Task: estimate the HISS + one-dimensional multiphonon theory with HSE06 coupling result for interstitial F next to interstitial H in monoclinic HfO2 (P21/c) (net spin 1 μB at charge +1 and 0 μB at charge 0) (remark: the host also self-traps holes; near or past the s-wave limit, so it only shows fast capture; such values missed their lab check badly, and real capture can be far faster).
Answer: direct multiphonon capture cross-section at 300 K (hole capture at charge 0) 1.9e-14 cm²

Task: estimate the r2SCAN + one-dimensional multiphonon theory with HSE06 coupling result for the point defect C_i in β-Si3N4 (net magnetization 0 μB (q = +2), 1 μB (q = +1)) (remark: such values missed their lab check badly, and real capture can be far faster).
Answer: direct multiphonon capture cross-section at 300 K (hole capture at charge +1) 8.4e-22 cm²